Computed values

crystal  symmetry  case  functional  remark  result
bare rutile GeO2(110)  -  ordered monolayer of the carboxylic acid C5H10O2 (R-COOH → RCOO* + H*, R = butyl, H* on a surface anion), 4.2 molecules per nm², 3 per cell  BEEF-vdW on rev-vdW-DF2 geometries  this kind of calculation missed its lab check; sensitive to the slab's thickness; such changes were mostly too negative; protons moved, so the layer isn't quite the equation's product  coating-induced work function change Δφ from the vacuum level shift under flat-band conditions -2.48 eV
monoclinic zirconium dioxide  P21/c  titanium replacing zirconium neighboring hafnium replacing zirconium, charge -1, spin 1/2, about C1 symmetry, nucleus: O with 1 Ti at 2.03 Å and 2 Zr at 2.04 to 2.11 Å, 2.03 Å from the atom with the most spin  HSE06 hybrid DFT  -  ¹⁷O HFC principal value A_ii (lowest in magnitude) 0.92 MHz; ¹⁷O HFC principal value A_ii (second largest in magnitude) 5.46 MHz; ¹⁷O HFC principal value A_ii (greatest in magnitude) 7.13 MHz; core contribution to the ¹⁷O Fermi contact term -0.23 MHz
α-aluminum oxide  -  sulfur replacing oxygen, charge state +4, off-site S (interstitial–vacancy-like), free-carrier scattering neglected, defect concentration 1×10²⁰ cm⁻³  HSE06 (partly with r²SCAN force constants) + T-matrix and Boltzmann transport  the same calculation in r2SCAN missed its lab check on dopants that give free carriers; the defect's scattering is probably a little low  average defect scattering rate of 2 THz phonons from the force-constant difference alone 5.0 ns⁻¹; average defect scattering rate of 3 THz phonons from the force-constant difference alone 32 ns⁻¹; average defect scattering rate of 4 THz phonons from the force-constant difference alone 200 ns⁻¹; average defect scattering rate of 6 THz phonons from the force-constant difference alone 320 ns⁻¹; average defect scattering rate of 8 THz phonons from the force-constant difference alone 310 ns⁻¹; average defect scattering rate of 12 THz phonons from the force-constant difference alone 290 ns⁻¹
amorphous InZnO_x (In/Zn = 1/1)  -  O atom (bonded to 2 In and 2 Zn; 2.94 Å from the defect) at an O vacancy holding two H (charge +2; as one H on metal and a hydroxyl; the missing O was bonded to 3 In; nearest metals In at 1.9 Å, In at 2.3 Å, In at 2.7 Å, Zn at 3.3 Å and Zn at 3.4 Å)  HSE06 on r²SCAN geometries  such values missed their lab check; a learned potential made the glass; includes a lasting rearrangement of the glass  ¹⁷O NMR quadrupolar coupling parameter C_Q 2.32 MHz
bare C54-phase TiSi2(001)  -  F atom (in F4Ta; bonded to Ta; one of 2 alike) of reacted TaF5 (split into F4Ta (on Si and Ti) and F (on Ti)), surface concentration Γ = 0.64 nm⁻²  PBEsol ΔSCF on r²SCAN+rVV10 geometries  its lab check passed, but had no case like this; the thin slab distorts; the surface is metastable, as it has a lower form; other products may be lower  binding energy of the F 1s photoemission line (zero at the Fermi level, calibrated using one measured line) 684.64 eV
monoclinic hafnia  -  oxygen–hafnium divacancy, oxygen site having 3 hafnium neighbours, mean distance 2.08 Å, excess of spin-up over spin-down worth 2 μB at charge +2 and 1 μB at charge +1  HSE06 hybrid DFT  from an extrapolated curve; such barriers missed their lab check, and real ones can be far lower  classical thermal barrier for electron capture from the 1D configuration-coordinate model, starting charge state +2 1.85 eV
adsorbate-free rutile-type SnO2(110)  -  ordered monolayer of the phosphonic acid C11H26NO3P (R-PO(OH)2 → RPO3H* + H*, R = 11-aminoundecyl, H* on a surface anion), grafting density 4.66 molecules/nm², 2 per simulation cell  rev-vdW-DF2  this kind of calculation missed its lab check; sensitive to the slab's thickness; such changes were mostly too negative; not every molecule is bonded to the surface; a proton has passed between the heads, so the equation gives their average form  coating-induced work function change Δφ from the vacuum level shift under flat-band conditions -1.77 eV
Ta(110) (clean surface)  -  surface Ta atom (bonded to H and 10 Ta, and to N of the adsorbate; level with the adsorbate-free surface's top heavy atom) beside the adsorbed product of the step NH3 → NH2* + H* (NH3 dissociates at a bond to H), surface concentration Γ = 0.81 nm⁻²  r²SCAN ΔSCF on r²SCAN+rVV10 geometries  the product may have lower forms  binding energy of the Ta 4f7/2 photoemission line (zero at the Fermi level, calibrated using one measured line) 22.15 eV; tantalum 4f7/2 core-electron binding energy shift (ΔCEBE) from the same level in the substrate 0.59 eV; Ta 4f7/2 initial-state shift vs. the substrate line 0.67 eV; final-state term of ΔE_B(Ta 4f7/2) relative to the substrate peak -0.08 eV
amorphous Ga-Zn oxide (Ga:Zn = 1:2)  -  O atom (bonded to 1 Ga and 3 Zn at 1.87 to 2.10 Å), defect-free, quenched sample 7  r2SCAN meta-GGA  such values missed their lab check; a learned potential made the glass  ¹⁷O NMR quadrupolar coupling parameter C_Q -2.65 MHz; EFG tensor asymmetry 0.51
beta-Ga2O3  C2/m  Fe on Ga's site next to In on Ga's site, charge 0, spin 5/2, on the Ga site with 6 O at a mean 2.00 Å and the Ga site with 6 O at a mean 2.00 Å, about C1 symmetry, nucleus: In with 6 O at 2.08 to 2.19 Å, part of the defect, 3.1 Å from the atom with the most spin  HSE06 hybrid DFT  the isotropic part lacks core polarization  smallest-magnitude principal value of the ¹¹⁵In hyperfine tensor 5.39 MHz; A(¹¹⁵In) principal value (second largest in magnitude) 5.75 MHz; principal ¹¹⁵In hyperfine coupling constant of largest magnitude 7.39 MHz
interstitial Y in a-Si:H with 10 at.% H  -  most stable site in each amorphous cell, cell-averaged  r²SCAN+rVV10 on r²SCAN geometries  not checked against measurements; a learned potential made the glass; charge or spin leaves the guest in some cells  ε(+2/+1) − E_v 0.31 eV; ε(+1/0) − E_v 0.79 eV
single Ga adatom on Cl-terminated Si(111) (one Cl per surface Si atom)  -  -  HSE06//r²SCAN+rVV10  the same calculation in r2SCAN+rVV10 missed its lab check on barriers; the program warned about an electronic state; may depend on the cell and k-mesh  hopping diffusion barrier E_hop along the lowest-barrier direction 0.137 eV
Pca2₁ HfO2 with Sr on 6.25% and Nb on 12.5% of the cation sites  -  fully relaxed Hf26Nb4Sr2O64 supercell, one special quasi-random structure  r2SCAN meta-GGA  not checked against measurements  a-axis length 5.271 Å; lattice parameter b 5.046 Å; c lattice parameter 5.104 Å
reaction SiH2I2* → SiH2I* + I* on Si-terminated PtSi(011) (axes b < a < c) precovered with 6.3 I per nm²  -  lateral cell area: 1.58 nm²  harmonic transition-state theory on optB88-vdW//rev-vdW-DF2  the same calculation in rev-vdW-DF2 missed its lab check on clean surfaces' barriers; the barrier may be too high, as the path starts above the reactants' lowest state; the layer rearranges into a higher form than its reference, and a lower one may exist  common logarithm of the reaction probability per surface collision from the gas phase at 300 °C, layer blocking not included -16.0
3C-silicon carbide  F-43m  boron replacing silicon neighboring boron replacing silicon, 3C polytype, charge -1, Cs symmetry, local vibrational mode: the 3rd highest of 4, mostly of atoms other than the defect's B and B, in a phonon gap  RPBE at r²SCAN's lattice  its lab check passed, but had no case like this  harmonic vibrational wavenumber 706 cm^-1
fluorinated anatase TiO2(101), with 5.2 terminal F and 5.2 bridging F per nm²  -  surface Ti atom (bonded to F and 4 O, and to O of the adsorbate; 1.8 Å below the adsorbate-free surface's top heavy atom) beside reacted MoO2Cl2 (turned into Cl2FMoO2 (with F from the slab, on F and Ti)), surface concentration Γ = 0.86 nm⁻²  r²SCAN ΔSCF on r²SCAN+rVV10 geometries  its lab check passed, but had no case like this; other products may be lower; less sure for a transition metal in a compound  Ti 2p3/2 initial-state shift vs. the substrate line 0.08 eV
Nb interstitial in a-Ti47N33O20  -  inserted into the largest voids, then relaxed, average over sites  r2SCAN meta-GGA  not checked against measurements; a learned potential made the glass; the glass settled further at some sites  incorporation energy with respect to bulk Nb 0.54 eV
gaseous BMe2(CH2Ph)⁻  -  doublet, rearranged, anion of: (benzyl)dimethylborane  ωB97X-D3(BJ)  the ion is at best metastable  B Hirshfeld charge 0.04 e; Hirshfeld atomic spin population of boron 0.14
the reaction Mo(CH2CHCH2)Cp(CO)2* → Mo(cyclo[CCHCHCHCH])(CH2CHCH2)(CO)2* + H* on Mo(111)  -  -  optB88-vdW//rev-vdW-DF2  this method puts whole depositions too far uphill  energy of reaction with all species adsorbed separately -0.13 eV
InAl3As4  P-43m  Mg on In's site, an ordered alloy  DD-RSH-CAM  this method missed its lab check  highest stable defect charge state 0.00 e; q_min (lowest stable charge state) -1 e
aqueous cleavage of the Si-C bond of Si(OH)2F-CH2SiH3 (a cluster model of SiC or SiCO) by water (helped by NH3)  -  3 added explicit waters, c(etchant) = 1 mol/L, along the associative path  ωB97M-V/SMD//B3LYP-D4  this method missed its lab check  free energy of activation ΔG_act (25 °C, max. rise from reactants or any prior minimum) 127.7 kJ/mol; common logarithm of the transition-state theory (TST) rate per bond per second in 1 molar etchant at 25 °C -9.6; base-10 logarithm of the second-order rate constant per bond in L/(mol·s) from the Eyring equation at 25 °C and infinite dilution -9.6
amorphous InZnO_x (In/Zn = 2/1)  -  O atom (neighbours Zn at 2.06 Å (which has 4 O), In at 2.17 Å (5 O), In at 2.18 Å (6 O), In at 2.18 Å (5 O); 3.25 Å from the defect) at an O vacancy (charge 0; the missing O was bonded to 3 In and 1 Zn; nearest metals In at 1.6 Å, Zn at 1.8 Å, In at 2.0 Å, In at 2.9 Å and In at 3.7 Å)  r²SCAN with a full core hole  such values missed their lab check; a learned potential made the glass; includes a lasting rearrangement of the glass  O K-edge absorption onset shift relative to the same atom without the defect -0.28 eV; O K-edge XAS centroid shift vs. the same atom in the defect-free structure -0.12 eV
H-terminated Si0.5Ge0.5(100)-(2×1) (one H per dimer atom)  -  surface Si atom (bonded to H, Si and Ge, and to O of the adsorbate; level with the adsorbate-free surface's top heavy atom) beside reacted tBuOH (split into C4H9O (on Si) and H (on Ge)), surface concentration Γ = 0.82 nm⁻²  PBEsol ΔSCF on r²SCAN+rVV10 geometries  one random arrangement of the alloy; other products may be lower  BE(Si 2p3/2) relative to E_vac of the surface prior to adsorption (single-line experimental calibration) 104.85 eV; silicon 2p3/2 core-electron binding energy shift (ΔCEBE) from the same level in the substrate 0.77 eV
Si–Si bond rupture in aqueous medium with HF as the etching species (silicon represented by the cluster SiH(SiH3)2–SiH3)  -  cluster-continuum, 1 added explicit waters, etchant at 1 M, addition–elimination via an adduct  B3LYP-D4/C-PCM  this method missed its lab check  G(top) − G(bottom) at 25 °C for the two points that set the ωB97M-V barrier 184.8 kJ/mol